Compound & Method & Remark & Base-10 logarithm of the per-site forward rate constant in s⁻¹ at 200 °C and unit coverages & Base-10 logarithm of the per-site forward rate constant in s⁻¹ at 300 °C and unit coverages & Base-10 logarithm of the per-site forward rate constant in s⁻¹ at 400 °C and unit coverages & log10 of the reverse rate coefficient in s⁻¹ per surface site at 300 °C, for unit coverages of the reacting species \\
\hline
CCHCH(O)CHCC + O → CCHCH(O)CCC + OH reaction with all species adsorbed on Ru(10$\bar{1}$1) & harmonic transition-state theory on RPBE//rev-vdW-DF2 & the barrier may be too low, as DFT didn't follow the whole path & -4.4 & -1.2 & 1.0 & 5.3 \\